Simulation summary

Crystal, Symmetry, Theory, Result
RbNbV2O8 (rubidium niobium vanadium oxide), "Pnma, No. 62", r²SCAN, mean electron mass 2.60 m_e
Ti-Ru-Sn compound Ti2Ru3Sn, "P4/mmm, No. 123", r²SCAN, elastic constant (C11) 391 GPa; elastic constant (C12) 139 GPa; elastic constant (C13) 133 GPa; elastic constant (C33) 414 GPa; elastic constant (C44) 100 GPa; elastic constant (C66) 106 GPa